Compound; Symmetry; Case; Method; Remark; Result
Sn2BaO3; Imma, No. 74; negative charge carriers (e⁻); HSE06 + SOC; -; "maximum power factor per unit relaxation time (PF/τ) at 300 K 7.9 ×10¹⁰ W/(m K² s); maximum power factor per unit relaxation time (PF/τ) at 600 K 20 ×10¹⁰ W/(m K² s); maximum power factor per unit relaxation time (PF/τ) at 900 K 33 ×10¹⁰ W/(m K² s)"
NaCl-type BiPr; -; negative charge carriers (e⁻); r2SCAN + SOC; The undoped crystal's own electrons and holes change the coefficient by 10 μV/K or more up to 10²¹ per cm³ at 300 K, up to 10²¹ at 600 K and up to 10²¹ at 900 K, and the second set's often at heavier doping and lower temperature too. Those values hang on the overlap, and on giving electrons and holes the same relaxation time. r2SCAN can close a real gap. In the DFT code and without spin-orbit coupling, HSE06 gives these bands no gap; "absolute Seebeck coefficient S(T = 600 K) at doping level N = 1e+18 cm⁻³ -23 uV/K; absolute Seebeck coefficient S(T = 600 K) at doping level N = 1e+19 cm⁻³ -23 uV/K; absolute Seebeck coefficient S(T = 600 K) at doping level N = 1e+20 cm⁻³ -24 uV/K; absolute Seebeck coefficient S(T = 600 K) at doping level N = 1e+21 cm⁻³ -25 uV/K"
SrIrIn2; Cmcm; -; DFT (r2SCAN); -; "mean linear thermal expansivity at 100 K 11.2 10⁻⁶/K; mean linear thermal expansivity at 200 K 13.1 10⁻⁶/K; mean linear thermal expansivity at 300 K 13.5 10⁻⁶/K; mean linear thermal expansivity at 400 K 13.7 10⁻⁶/K; mean linear thermal expansivity at 500 K 13.8 10⁻⁶/K; mean linear thermal expansivity at 700 K 14.0 10⁻⁶/K"
Cd2HgSeS2; Cmc2_1, No. 36; negative charge carriers (e⁻); r2SCAN + SOC; -; "maximum power factor per unit relaxation time (PF/τ) at 300 K 1.2 ×10¹⁰ W/(m K² s); maximum power factor per unit relaxation time (PF/τ) at 600 K 3.3 ×10¹⁰ W/(m K² s); maximum power factor per unit relaxation time (PF/τ) at 900 K 6.1 ×10¹⁰ W/(m K² s)"